Crystal & Symmetry & System & Method & Remark & Result \\
\hline
Cs2TeI6 & Fm-3m & - & HSE06 with spin-orbit coupling where it matters, averaged at 300 K, over all directions & - & average hole effective mass (HSE06) 1.55 m0 \\
Li3Pd4Be16Al & R3m & - & r2SCAN & - & ΔHf -0.30 eV/atom \\
LiPN2 & I-42d & - & HSE06 & - & calculated smallest direct band-gap energy Eg,dir 6.06 eV; density ρ 2.96 g/cm^3; formation energy with respect to competing phases -210 meV atom⁻¹ \\
PbTi2GeO6 & R3 & - & r2SCAN, of the electrons alone, at long wavelengths & - & optical birefringence 0.227; refractive index (RI) 2.344 \\
CaSn(OH)2S2 & P-3m1 & - & HSE06 & or more & me* (HSE06, heaviest direction) 50 m0; HSE06 minimum direct CB1–CB2 splitting near the CBM 3 eV \\
MgZn3O4 & P3m1 & temperature: 300, grain: 20 & Boltzmann equation in PET-MAD, on a structure that the potential relaxed and DFT didn't & - & isotropic average of the lattice thermal conductivity κl at 300 K from MLP-based BTE calculations 36.27 W m-1 K-1; MLIP-BTE lattice thermal conductivity κL in the best-conducting direction at 300 K 40.53 W m-1 K-1; lowest principal lattice thermal conductivity (LTC) at 300 K from a phonon BTE calculation with a machine learning potential (MLP) 27.76 W m-1 K-1; ratio of maximum to minimum directional lattice thermal conductivity at 300 K from the Boltzmann transport equation with a machine learning interatomic potential 1.46; direction-averaged LTC in the isotopically pure limit at 300 K (MLP-based phonon BTE) 39.60 W m-1 K-1; avg. phonon linewidth/frequency (300 K, BTE, ML potential) 0.78 % \\
Be2Ge3O8 & P21/c & - & r2SCAN & - & calculated bandgap 3.61 eV \\
Hf5Zr3Ti & P-62m & - & r2SCAN & - & magnetization M 0.00 Bohr magnetons per atom \\
InAlN2 & Pna21 & - & r2SCAN & - & average volume per atom 12.7 Å³/atom \\
La3AlPo6 & Cmc21 & - & r2SCAN & - & calculated bandgap 1.27 eV \\
Tl2MgTe2 & R-3m & - & rev-vdW-DF2 & - & ΔHf -0.47 eV/atom \\
(10-12)-oriented NbC8 surface & P6/mmm & - & LDA & - & vacuum work function 4.70 eV \\